DFT results

monoclinic LaGa6 (C2/m), (201) surface plane by RPBE → ΔE_O (RPBE) -0.68 eV